First-principles data

intermetallic Dy₄MgRh (100) surface [F4̄3m, #216], Dy termination above 2 Mg by DFT-r2SCAN → work function φ 3.4 eV